Relaxed structures from a DFT study of GaMe3 adsorbed on bare Re(0001)

They can include metastable forms and reference structures, such as a clean host or a free molecule. Learned potentials proposed many of the starting structures, and made any amorphous part.

A slab (C3GaH9Re64), relaxed in r2SCAN+rVV10 with the first 32 atoms held:
77
Lattice="11.0061 0 0 -5.503 9.5315 0 0 0 28" pbc="T T F"
Re 0 1.589 5
Re 2.752 1.589 5
Re 5.503 1.589 5
Re 8.255 1.589 5
Re -1.376 3.971 5
Re 1.376 3.971 5
Re 4.127 3.971 5
Re 6.879 3.971 5
Re -2.752 6.354 5
Re 0 6.354 5
Re 2.752 6.354 5
Re 5.503 6.354 5
Re -4.127 8.737 5
Re -1.376 8.737 5
Re 1.376 8.737 5
Re 4.127 8.737 5
Re 1.376 0.794 7.226
Re 4.127 0.794 7.226
Re 6.879 0.794 7.226
Re 9.63 0.794 7.226
Re 0 3.177 7.226
Re 2.752 3.177 7.226
Re 5.503 3.177 7.226
Re 8.255 3.177 7.226
Re -1.376 5.56 7.226
Re 1.376 5.56 7.226
Re 4.127 5.56 7.226
Re 6.879 5.56 7.226
Re -2.752 7.943 7.226
Re 0 7.943 7.226
Re 2.752 7.943 7.226
Re 5.503 7.943 7.226
Re 0.001 1.592 9.522
Re 5.499 1.586 9.523
Re 8.251 1.586 9.51
Re 4.126 3.971 9.505
Re 6.875 3.971 9.508
Re -2.755 6.356 9.511
Re -0.004 6.353 9.542
Re 2.747 6.359 9.504
Re 5.5 6.353 9.512
Re -4.13 8.736 9.507
Re -1.376 8.746 9.51
Re 1.376 8.742 9.514
Re 4.122 8.738 9.513
Re 2.743 1.593 9.553
Re -1.375 3.975 9.551
Re 1.368 3.969 9.563
Re 1.339 0.762 11.633
Re 4.144 0.779 11.622
Re 6.879 0.792 11.608
Re 9.633 0.805 11.59
Re 2.805 3.196 11.64
Re 5.514 3.18 11.596
Re 8.232 3.152 11.593
Re 1.362 5.561 11.643
Re 4.119 5.563 11.581
Re 6.895 5.554 11.6
Re -2.74 7.928 11.587
Re 2.749 7.932 11.602
Re 5.505 7.936 11.592
Re -0.002 7.981 11.589
Re -0.008 3.195 11.692
Re -1.363 5.553 11.663
C -0.005 4.801 13.367
Ga 2.202 1.875 13.828
H -0.023 3.776 13.824
H -0.891 5.327 13.806
H 0.891 5.305 13.805
H 3.254 4.277 14.334
H -4.595 9.21 14.485
C 2.972 3.376 14.879
C 1.433 0.479 15
H 3.87 2.972 15.353
H 2.268 0.051 15.561
H 0.749 0.973 15.695
H 2.243 3.632 15.653

A slab (C3GaH9Re64), relaxed in r2SCAN+rVV10 with the first 32 atoms held:
77
Lattice="11.0061 0 0 -5.503 9.5315 0 0 0 28" pbc="T T F"
Re 0 1.589 5
Re 2.752 1.589 5
Re 5.503 1.589 5
Re 8.255 1.589 5
Re -1.376 3.971 5
Re 1.376 3.971 5
Re 4.127 3.971 5
Re 6.879 3.971 5
Re -2.752 6.354 5
Re 0 6.354 5
Re 2.752 6.354 5
Re 5.503 6.354 5
Re -4.127 8.737 5
Re -1.376 8.737 5
Re 1.376 8.737 5
Re 4.127 8.737 5
Re 1.376 0.794 7.226
Re 4.127 0.794 7.226
Re 6.879 0.794 7.226
Re 9.63 0.794 7.226
Re 0 3.177 7.226
Re 2.752 3.177 7.226
Re 5.503 3.177 7.226
Re 8.255 3.177 7.226
Re -1.376 5.56 7.226
Re 1.376 5.56 7.226
Re 4.127 5.56 7.226
Re 6.879 5.56 7.226
Re -2.752 7.943 7.226
Re 0 7.943 7.226
Re 2.752 7.943 7.226
Re 5.503 7.943 7.226
Re 0.009 1.584 9.525
Re 2.74 1.585 9.522
Re 5.502 1.591 9.515
Re 8.251 1.59 9.507
Re -1.378 3.973 9.509
Re 1.375 3.978 9.512
Re 4.123 3.974 9.507
Re 6.876 3.971 9.515
Re -2.754 6.355 9.511
Re -0.002 6.356 9.518
Re 2.746 6.352 9.512
Re 5.5 6.366 9.522
Re -1.378 8.739 9.511
Re 1.373 8.739 9.509
Re 4.136 8.732 9.525
Re -4.136 8.742 9.582
Re 4.144 0.802 11.589
Re 6.879 0.799 11.608
Re 9.609 0.806 11.582
Re -0.02 3.197 11.579
Re 2.77 3.193 11.589
Re 5.508 3.174 11.615
Re 8.251 3.174 11.608
Re 4.123 5.536 11.589
Re 6.881 5.541 11.589
Re -1.374 5.553 11.596
Re 1.379 5.558 11.606
Re -2.693 7.909 11.617
Re 0.007 7.945 11.596
Re 2.725 7.95 11.579
Re 1.383 0.845 11.688
Re 5.462 7.911 11.688
H 1.304 2.055 13.633
H 4.377 7.375 13.629
Ga -4.071 8.707 13.795
C 1.349 1.156 14.28
C 5.18 7.782 14.277
H -2.507 6.748 14.612
H -1.584 8.269 14.582
C -2.562 7.826 14.764
H 0.449 1.221 14.895
H 2.248 1.298 14.884
H 5.513 6.93 14.873
H 4.673 8.523 14.899
H -2.831 8.011 15.811

A slab (C3GaH9Re64), relaxed in r2SCAN+rVV10 with the first 32 atoms held:
77
Lattice="11.0061 0 0 -5.503 9.5315 0 0 0 28" pbc="T T F"
Re 0 1.589 5
Re 2.752 1.589 5
Re 5.503 1.589 5
Re 8.255 1.589 5
Re -1.376 3.971 5
Re 1.376 3.971 5
Re 4.127 3.971 5
Re 6.879 3.971 5
Re -2.752 6.354 5
Re 0 6.354 5
Re 2.752 6.354 5
Re 5.503 6.354 5
Re -4.127 8.737 5
Re -1.376 8.737 5
Re 1.376 8.737 5
Re 4.127 8.737 5
Re 1.376 0.794 7.226
Re 4.127 0.794 7.226
Re 6.879 0.794 7.226
Re 9.63 0.794 7.226
Re 0 3.177 7.226
Re 2.752 3.177 7.226
Re 5.503 3.177 7.226
Re 8.255 3.177 7.226
Re -1.376 5.56 7.226
Re 1.376 5.56 7.226
Re 4.127 5.56 7.226
Re 6.879 5.56 7.226
Re -2.752 7.943 7.226
Re 0 7.943 7.226
Re 2.752 7.943 7.226
Re 5.503 7.943 7.226
Re 0.004 1.585 9.544
Re 2.75 1.583 9.548
Re 5.503 1.59 9.496
Re 8.246 1.592 9.498
Re -1.368 3.973 9.517
Re 1.372 3.979 9.509
Re 4.127 3.975 9.509
Re 6.879 3.98 9.508
Re -2.749 6.356 9.509
Re 0 6.353 9.511
Re 2.747 6.352 9.518
Re -1.377 8.741 9.548
Re 1.379 8.731 9.512
Re 4.132 8.735 9.538
Re 5.503 6.355 9.553
Re -4.129 8.741 9.579
Re 6.877 0.792 11.594
Re 9.585 0.822 11.621
Re 5.498 3.142 11.577
Re 0.019 3.164 11.607
Re 2.753 3.209 11.59
Re 8.258 3.18 11.59
Re 4.104 5.533 11.643
Re 6.918 5.547 11.634
Re -1.381 5.565 11.589
Re 1.383 5.558 11.595
Re 0.039 7.912 11.59
Re -2.732 7.962 11.648
Re 2.745 7.953 11.598
Re 1.421 0.788 11.722
Re 4.128 0.797 11.657
Re 5.491 7.935 11.685
C 5.511 6.239 13.307
C -2.599 9.527 13.381
Ga 10.608 0.234 13.752
H 3.845 0.471 13.77
H 4.616 5.738 13.758
H 6.398 5.72 13.751
H 5.523 7.266 13.762
H -2.613 8.49 13.804
H 2.085 0.545 13.901
C 5.45 9.464 15.653
H -4.676 8.836 15.803
H 4.587 8.975 16.107
H 0.109 0.888 16.154

A slab (C3GaH9Re64), relaxed in r2SCAN+rVV10 with the first 32 atoms held:
77
Lattice="11.0061 0 0 -5.503 9.5315 0 0 0 28" pbc="T T F"
Re 0 1.589 5
Re 2.752 1.589 5
Re 5.503 1.589 5
Re 8.255 1.589 5
Re -1.376 3.971 5
Re 1.376 3.971 5
Re 4.127 3.971 5
Re 6.879 3.971 5
Re -2.752 6.354 5
Re 0 6.354 5
Re 2.752 6.354 5
Re 5.503 6.354 5
Re -4.127 8.737 5
Re -1.376 8.737 5
Re 1.376 8.737 5
Re 4.127 8.737 5
Re 1.376 0.794 7.226
Re 4.127 0.794 7.226
Re 6.879 0.794 7.226
Re 9.63 0.794 7.226
Re 0 3.177 7.226
Re 2.752 3.177 7.226
Re 5.503 3.177 7.226
Re 8.255 3.177 7.226
Re -1.376 5.56 7.226
Re 1.376 5.56 7.226
Re 4.127 5.56 7.226
Re 6.879 5.56 7.226
Re -2.752 7.943 7.226
Re 0 7.943 7.226
Re 2.752 7.943 7.226
Re 5.503 7.943 7.226
Re 0 1.588 9.508
Re 2.748 1.587 9.516
Re 5.506 1.591 9.546
Re 8.243 1.595 9.541
Re -1.379 3.974 9.518
Re 1.371 3.97 9.54
Re 4.121 3.97 9.505
Re 6.877 3.967 9.539
Re -2.756 6.362 9.512
Re 0.001 6.352 9.504
Re 2.751 6.358 9.542
Re 5.502 6.364 9.544
Re -4.128 8.737 9.511
Re -1.382 8.736 9.514
Re 1.373 8.742 9.506
Re 4.13 8.737 9.541
Re 1.371 0.765 11.578
Re 4.14 0.795 11.591
Re 9.624 0.833 11.582
Re -0.036 3.155 11.636
Re 2.784 3.167 11.63
Re 5.447 3.22 11.646
Re 6.914 5.522 11.592
Re -1.397 5.578 11.595
Re 1.347 5.579 11.618
Re 4.155 5.581 11.649
Re -2.753 7.946 11.599
Re 0.016 7.931 11.591
Re 6.892 0.731 11.66
Re 8.289 3.194 11.659
Re 2.763 7.941 11.659
Re 5.491 7.944 11.653
C 1.356 3.952 13.285
C 4.133 7.148 13.35
Ga 6.837 2.38 13.682
H 0.476 3.439 13.749
H 2.252 3.449 13.731
H 1.345 4.984 13.722
H 4.15 6.113 13.785
H 3.257 7.658 13.82
H 5.039 7.659 13.773
C 6.794 2.382 15.631
H 6.702 1.36 16
H 7.711 2.825 16.022
H 5.94 2.965 15.981

A slab (C3GaH9Re64), relaxed in rev-vdW-DF2 with the first 32 atoms held:
77
Lattice="11.06 0 0 -5.53 9.5782 0 0 0 28.1372" pbc="T T F"
Re 0 1.597 5.024
Re 2.765 1.597 5.024
Re 5.53 1.597 5.024
Re 8.295 1.597 5.024
Re -1.383 3.99 5.024
Re 1.383 3.99 5.024
Re 4.147 3.99 5.024
Re 6.913 3.99 5.024
Re -2.766 6.385 5.024
Re 0 6.385 5.024
Re 2.766 6.385 5.024
Re 5.53 6.385 5.024
Re -4.147 8.78 5.024
Re -1.383 8.78 5.024
Re 1.383 8.78 5.024
Re 4.147 8.78 5.024
Re 1.383 0.798 7.261
Re 4.147 0.798 7.261
Re 6.913 0.798 7.261
Re 9.677 0.798 7.261
Re 0 3.193 7.261
Re 2.765 3.193 7.261
Re 5.53 3.193 7.261
Re 8.295 3.193 7.261
Re -1.383 5.587 7.261
Re 1.383 5.587 7.261
Re 4.147 5.587 7.261
Re 6.913 5.587 7.261
Re -2.766 7.982 7.261
Re 0 7.982 7.261
Re 2.765 7.982 7.261
Re 5.53 7.982 7.261
Re 6.911 3.991 9.549
Re -1.384 8.781 9.549
Re -0.008 1.593 9.563
Re 2.764 1.599 9.556
Re 5.527 1.598 9.553
Re 8.302 1.592 9.562
Re -1.382 3.994 9.555
Re 1.38 3.992 9.552
Re 4.145 3.99 9.556
Re -2.764 6.385 9.558
Re -0.003 6.384 9.555
Re 2.764 6.394 9.563
Re 5.528 6.395 9.566
Re -4.157 8.777 9.566
Re 1.39 8.776 9.562
Re 4.146 8.781 9.631
Re 1.406 0.81 11.642
Re 6.891 0.811 11.64
Re 0.021 3.208 11.645
Re 8.28 3.209 11.639
Re 1.379 5.562 11.645
Re 4.149 5.561 11.642
Re 6.92 5.563 11.642
Re -2.74 7.987 11.642
Re -0.021 7.987 11.639
Re 4.149 0.803 11.665
Re 9.678 0.859 11.72
Re 2.77 3.19 11.67
Re 5.527 3.189 11.665
Re -1.378 5.585 11.657
Re 5.586 7.949 11.724
Re 2.713 7.951 11.72
H 9.675 2.022 13.736
H 1.703 7.373 13.736
H 6.586 7.372 13.733
Ga 4.146 8.781 13.863
C 9.673 1.152 14.435
C 2.457 7.807 14.435
C 5.834 7.807 14.435
H -0.48 1.277 15.045
H 8.763 1.275 15.04
H 2.802 6.958 15.042
H 5.489 6.958 15.042
H -4.662 8.531 15.04
H 1.897 8.534 15.042

A slab (C3GaH9Re64), relaxed in vdW-DF2 with the first 32 atoms held:
77
Lattice="11.3362 0 0 -5.6681 9.8175 0 0 0 28.84" pbc="T T F"
Re 0 1.637 5.15
Re 2.835 1.637 5.15
Re 5.668 1.637 5.15
Re 8.503 1.637 5.15
Re -1.417 4.09 5.15
Re 1.417 4.09 5.15
Re 4.251 4.09 5.15
Re 7.085 4.09 5.15
Re -2.835 6.545 5.15
Re 0 6.545 5.15
Re 2.835 6.545 5.15
Re 5.668 6.545 5.15
Re -4.251 8.999 5.15
Re -1.417 8.999 5.15
Re 1.417 8.999 5.15
Re 4.251 8.999 5.15
Re 1.417 0.818 7.443
Re 4.251 0.818 7.443
Re 7.085 0.818 7.443
Re 9.919 0.818 7.443
Re 0 3.272 7.443
Re 2.835 3.272 7.443
Re 5.668 3.272 7.443
Re 8.503 3.272 7.443
Re -1.417 5.727 7.443
Re 1.417 5.727 7.443
Re 4.251 5.727 7.443
Re 7.085 5.727 7.443
Re -2.835 8.181 7.443
Re 0 8.181 7.443
Re 2.835 8.181 7.443
Re 5.668 8.181 7.443
Re -0.008 1.633 9.807
Re 2.832 1.639 9.802
Re 5.665 1.638 9.799
Re 8.508 1.632 9.806
Re -1.418 4.094 9.798
Re 1.414 4.092 9.798
Re 4.248 4.091 9.802
Re 7.083 4.091 9.796
Re -2.834 6.545 9.8
Re -0.004 6.544 9.798
Re 2.833 6.553 9.807
Re 5.665 6.554 9.809
Re -4.261 8.997 9.809
Re -1.419 9.001 9.796
Re 1.423 8.997 9.806
Re 4.249 9 9.867
Re 1.439 0.83 11.938
Re 7.065 0.83 11.937
Re 0.013 3.281 11.938
Re 8.494 3.282 11.935
Re -1.414 5.725 11.949
Re 1.416 5.711 11.938
Re 4.252 5.702 11.938
Re 7.09 5.712 11.937
Re -2.818 8.185 11.937
Re -0.012 8.184 11.935
Re 4.253 0.818 11.955
Re 9.92 0.863 11.999
Re 2.835 3.272 11.96
Re 5.669 3.271 11.955
Re 2.796 8.158 11.999
Re 5.712 8.156 12.004
H 9.906 2.014 14.413
H 1.792 7.595 14.414
H 6.705 7.584 14.405
Ga 4.249 9 14.364
C 9.917 1.143 15.07
C 2.553 8.018 15.071
C 5.95 8.02 15.062
H -0.518 1.217 15.683
H 9.022 1.204 15.694
H 2.941 7.199 15.681
H 5.559 7.209 15.681
H -4.878 8.765 15.679
H 2.055 8.761 15.698

A slab (C3GaH9Re64), relaxed in rev-vdW-DF2 with the first 32 atoms held:
77
Lattice="11.06 0 0 -5.53 9.5782 0 0 0 28.1372" pbc="T T F"
Re 0 1.597 5.024
Re 2.765 1.597 5.024
Re 5.53 1.597 5.024
Re 8.295 1.597 5.024
Re -1.383 3.99 5.024
Re 1.383 3.99 5.024
Re 4.147 3.99 5.024
Re 6.913 3.99 5.024
Re -2.766 6.385 5.024
Re 0 6.385 5.024
Re 2.766 6.385 5.024
Re 5.53 6.385 5.024
Re -4.147 8.78 5.024
Re -1.383 8.78 5.024
Re 1.383 8.78 5.024
Re 4.147 8.78 5.024
Re 1.383 0.798 7.261
Re 4.147 0.798 7.261
Re 6.913 0.798 7.261
Re 9.677 0.798 7.261
Re 0 3.193 7.261
Re 2.765 3.193 7.261
Re 5.53 3.193 7.261
Re 8.295 3.193 7.261
Re -1.383 5.587 7.261
Re 1.383 5.587 7.261
Re 4.147 5.587 7.261
Re 6.913 5.587 7.261
Re -2.766 7.982 7.261
Re 0 7.982 7.261
Re 2.765 7.982 7.261
Re 5.53 7.982 7.261
Re 4.144 3.988 9.547
Re 0.001 6.383 9.547
Re 1.381 8.784 9.548
Re 0.002 1.595 9.551
Re 2.763 1.594 9.559
Re 5.534 1.597 9.591
Re 8.287 1.601 9.585
Re -1.383 3.992 9.559
Re 1.379 3.988 9.584
Re 6.913 3.985 9.583
Re -2.767 6.393 9.556
Re 2.765 6.388 9.582
Re 5.531 6.394 9.585
Re -4.146 8.778 9.556
Re -1.387 8.777 9.559
Re 4.152 8.778 9.582
Re 1.379 0.767 11.636
Re 4.16 0.797 11.649
Re 9.676 0.835 11.639
Re 6.949 5.551 11.649
Re 0.017 7.969 11.647
Re 6.928 0.739 11.709
Re -0.034 3.169 11.69
Re 2.801 3.181 11.682
Re 5.481 3.232 11.7
Re 8.331 3.209 11.71
Re -1.403 5.604 11.651
Re 1.355 5.606 11.674
Re 4.175 5.605 11.698
Re -2.763 7.983 11.656
Re 2.777 7.98 11.708
Re 5.521 7.982 11.704
C 1.364 3.97 13.341
C 4.158 7.182 13.406
Ga 6.879 2.39 13.764
H 0.478 3.451 13.809
H 2.266 3.463 13.792
H 1.351 5.009 13.786
H 4.172 6.14 13.844
H 5.064 7.697 13.842
H 3.27 7.694 13.872
C 6.86 2.381 15.735
H 6.805 1.347 16.099
H 5.986 2.941 16.095
H 7.776 2.855 16.114

A slab (C3GaH9Re64), relaxed in vdW-DF2 with the first 32 atoms held:
77
Lattice="11.3362 0 0 -5.6681 9.8175 0 0 0 28.84" pbc="T T F"
Re 0 1.637 5.15
Re 2.835 1.637 5.15
Re 5.668 1.637 5.15
Re 8.503 1.637 5.15
Re -1.417 4.09 5.15
Re 1.417 4.09 5.15
Re 4.251 4.09 5.15
Re 7.085 4.09 5.15
Re -2.835 6.545 5.15
Re 0 6.545 5.15
Re 2.835 6.545 5.15
Re 5.668 6.545 5.15
Re -4.251 8.999 5.15
Re -1.417 8.999 5.15
Re 1.417 8.999 5.15
Re 4.251 8.999 5.15
Re 1.417 0.818 7.443
Re 4.251 0.818 7.443
Re 7.085 0.818 7.443
Re 9.919 0.818 7.443
Re 0 3.272 7.443
Re 2.835 3.272 7.443
Re 5.668 3.272 7.443
Re 8.503 3.272 7.443
Re -1.417 5.727 7.443
Re 1.417 5.727 7.443
Re 4.251 5.727 7.443
Re 7.085 5.727 7.443
Re -2.835 8.181 7.443
Re 0 8.181 7.443
Re 2.835 8.181 7.443
Re 5.668 8.181 7.443
Re 0.002 1.637 9.796
Re 2.832 1.636 9.804
Re 5.674 1.638 9.839
Re 8.491 1.642 9.832
Re -1.416 4.09 9.806
Re 1.413 4.088 9.831
Re 4.245 4.088 9.793
Re 7.084 4.082 9.831
Re 0.004 6.543 9.791
Re 2.833 6.547 9.832
Re -2.837 6.553 9.796
Re 5.667 6.554 9.83
Re -4.251 8.997 9.8
Re -1.423 8.997 9.8
Re 1.417 9.003 9.79
Re 4.256 8.996 9.827
Re 1.414 0.782 11.927
Re 4.26 0.818 11.935
Re 9.922 0.859 11.925
Re -1.442 5.747 11.94
Re 7.124 5.688 11.935
Re -2.83 8.183 11.947
Re 0.017 8.166 11.934
Re 7.103 0.748 12.008
Re -0.034 3.247 11.988
Re 2.869 3.26 11.976
Re 5.604 3.319 12
Re 8.547 3.291 12.011
Re 1.386 5.745 11.963
Re 4.285 5.749 11.991
Re 2.846 8.181 11.996
Re 5.655 8.183 11.996
C 1.386 4.062 13.79
C 4.258 7.354 13.849
Ga 7.045 2.452 14.108
H 0.514 3.552 14.24
H 2.278 3.565 14.215
H 1.377 5.09 14.204
H 4.266 6.328 14.268
H 3.377 7.859 14.284
H 5.147 7.863 14.268
C 7.027 2.44 16.124
H 6.944 1.412 16.477
H 7.953 2.883 16.494
H 6.176 3.02 16.482
